Computed values

Formula; Space group; System; Method; Remark; Result
association complex formed by WH2Br3 and SiH4 in the gas phase before they exchange ligands to yield WH3Br2 and SiH3Br; -; spin-1/2 state; ωB97X-D3(BJ); -; "Si-Br distance (bond that the reaction forms) 3.27 Å; Si-Br Mayer bond order (bond that the reaction forms) 0.07"
monoclinic HfO2; P21/c; Ca on Hf's site next to a vacancy of O, charge +1, spin 1/2, on the O site with 3 Hf at a mean 2.08 Å, about C1 symmetry, nucleus: O with 4 Hf at 2.14 to 2.24 Å, 2.71 Å from the atom with the most spin; DFT-HSE06; this charge is never the stable one; "principal ¹⁷O hyperfine value (smallest in size) -0.39 MHz; principal ¹⁷O hyperfine value (middle in size) -0.47 MHz; principal ¹⁷O hyperfine value (largest in size) -12.3 MHz; core-polarization part of the isotropic ¹⁷O hyperfine coupling 3.01 MHz"
amorphous 1:1:4 indium-gallium-zinc oxide; -; "Zn atom (bonded to 4 O; 3.17 Å from the defect) at interstitial H (charge -1; as H on metal; nearest metals Zn at 1.9 Å, In at 1.9 Å, Zn at 2.2 Å, Zn at 2.5 Å and Zn at 3.2 Å)"; HSE06 on r2SCAN geometries; "such values missed their lab check; a learned potential made the glass; usually not the lowest form at this charge; includes a lasting rearrangement of the glass; the sign means little, as η is near 1"; quadrupole coupling C_Q of ⁶⁷Zn -15.6 MHz
α-Al2O3; R-3c; Ga on Al's site next to Hf on Al's site, charge 0, spin 1/2, about C3 symmetry, nucleus: O with 4 Al at 1.86 to 1.99 Å, 4.95 Å from the atom with the most spin, mean of 3 alike; DFT-HSE06; this charge is never the stable one; "principal ¹⁷O hyperfine value (smallest in size) -2.89 MHz; principal ¹⁷O hyperfine value (middle in size) -2.99 MHz; principal ¹⁷O hyperfine value (largest in size) -4.93 MHz; core-polarization part of the isotropic ¹⁷O hyperfine coupling 0.40 MHz"
hexagonal La2O3; P-3m1; Al on La's site next to a vacancy of O, charge -1, spin 1/2, on the O site with 4 La at a mean 2.39 Å, about Cs symmetry, nucleus: La with 6 O at 2.35 to 2.86 Å, 3.83 Å from the atom with the most spin; PBEsol on HSE06 geometries; -; net spin on the atom (in its Voronoi cell) 0.129 electrons
the reaction TaH(NH3)Cp2* → TaH(NH2)Cp2* + H* on N-terminated ε-TaN(10-11); -; -; RPBE//rev-vdW-DF2; "this method puts whole depositions too far uphill; an adsorbate's ring lies on the surface, and has nearly left its metal"; reaction energy (each species adsorbed separately) -1.09 eV
cubic Y2O3; Ia-3; Sc on Y's site, on the Y site with 6 O neighbours at a mean 2.28 Å, net spin 0 μB at charge 0 and 1 μB at charge -1; DFT-HSE06; -; "mass-weighted displacement ΔQ between the charge states (0/-1) 2.82 amu^½ Å; largest displacement of an atom between the charge states (0/-1) 0.13 Å"
bixbyite indium oxide; -; Ag substituting for In (Ag_In), In site type: 6 × O at mean 2.18 Å, spin polarization 0 μB at q = +2 and 1 μB at q = +1; HISS + one-dimensional multiphonon theory with HSE06 coupling; "a lower electronic state was found; from an extrapolated curve; other routes probably dominate; depends on where the coupling is taken; such values missed their lab check badly, and real capture can be far faster"; direct multiphonon capture cross-section at 300 K (electron capture at charge +2) 6.2e-22 cm²
amorphous InGaZnO4 with 6.9 OH per nm²; -; "band of the bend of OH bonded to Ga (the higher in wavenumber of 2 such; one mode per cell) at the reacting site before the step O-ZrCl3* + H2O → O-ZrCl2(OH)* + HCl (earlier: ZrCl4 binds at O-H and loses Cl as HCl), 1.2 nm² cell"; DFT-PBEsol; "such values missed their lab check in r2SCAN+rVV10; one small patch, and a learned potential made the glass; other bonds also changed, which the equation doesn't show"; harmonic wavenumber 1041 cm-1
PH3 on the clean (001) surface of tetragonal β-Mo2N-type W2N; -; intact molecule, surface coverage 0.68 nm^-2; r2SCAN+rVV10; "the surface is metastable, as it has a lower form; at best metastable, as a reacted form is lower in r2SCAN+rVV10"; "deformation energy of the surface 0.16 eV; deformation energy of the adsorbate 0.04 eV; interaction energy of the deformed adsorbate and surface -1.78 eV; nonlocal dispersion term of the adsorption energy -0.23 eV; zero-point energy change on adsorption 0.09 eV; highest harmonic wavenumber of the adsorbate 2412 cm-1"
amorphous 1:3:6 indium-gallium-zinc oxide; -; "Zn atom (bonded to 4 O; 3.42 Å from the defect) (the lower in shift of 2 such) at an O vacancy with one H 2.5 Å away (charge -1; as H on metal; the missing O was bonded to 1 Ga and 2 Zn; the metals nearest to the vacant site are Zn at 1.3 Å, Ga at 1.7 Å, Ga at 2.8 Å, Zn at 2.9 Å and Zn at 3.4 Å)"; DFT-r2SCAN; "not checked against measurements; a learned potential made the glass; metals trap two of the electrons, and in HSE06 such forms are almost never as stable as charge +1; without the cell's charged background, about 0.2 eV higher per unit of positive charge; with the core hole its sign may differ"; "initial-state Zn 1s binding-energy shift (relative to its element's mean in the defect-free film) -0.06 eV; initial-state Zn 1s binding-energy shift (relative to the same atom without the defect) 0.14 eV"
shorted FeCAP made of (001)-oriented Pca21 Hf0.5Zr0.5O2 and W(110) electrodes; -; 8-cation-layer film, cation-ordered, strained bcc W electrodes matching the film, abrupt single domain, cubic fluorite taken as zero polarization, Ta in place of W in the top electrode's first plane; PBEsol on r2SCAN+rVV10 geometries; not checked against measurements; "difference between the polarities in the two interfaces' mean electron barrier (polarized up minus down) -0.22 eV; energy difference between the polarities (polarized up minus down) 0.55 J/m²"
cobalt (Co); P63/mmc; free-standing (0001) slab, 1.19 nm thick,, thickness: 6 atomic layers, adsorbate: F (ordered, top side only), coverage: 9.6 atoms/nm²; r2SCAN on rescaled PBEsol geometries; -; "largest atomic magnetic moment 2.05 μB; lowest atomic magnetic moment (negative if opposed to the largest) 0.12 μB; net sum of the atomic magnetic moments (per 13-atom cell) 22.48 μB"
α-quartz silica; -; Zr–B complex (Zr_Si–B_Si), charge 0, spin 1/2, about C1 symmetry, nucleus: O with 1 B at 1.48 Å and 1 Zr at 2.06 Å, with the most spin; DFT-HSE06; -; "isotropic ¹⁷O hyperfine coupling a -53.4 MHz; axial ¹⁷O hyperfine coupling b (A∥ = a + 2b) -94.9 MHz; quadrupole coupling eQVzz/h of ¹⁷O -9.80 MHz; field-gradient asymmetry η 0.53; net spin on the atom (in its Voronoi cell) 0.605 electrons; net s spin on the atom (in its PAW sphere) 0.011 electrons"
iridium (Ir); Fm-3m; [1-12]-oriented step edge on the (110) face, no reconstruction, monolayer-high; DFT-PBEsol; "the same calculation in r2SCAN+rVV10 missed its lab check; not converged with the slab's thickness or the k-mesh"; step formation energy per length (extrapolated to an isolated step from terraces 4.4 to 13.3 Å wide) 47.6 meV/Å
extra O atom at an interstitial site near the amorphous HfO2/amorphous Al2O3 interface; -; a-Al2O3 side, 5.5 Å from interface 1, nearest neighbors 1 Al and 1 O (q = +1), 3 Al (q = -2); DFT-HSE06; "one site in one model; shallow levels aren't counted"; "stable charge with the Fermi level at the VBM of amorphous HfO2 1 e; stable charge with the Fermi level at the CBM of amorphous HfO2 -2 e"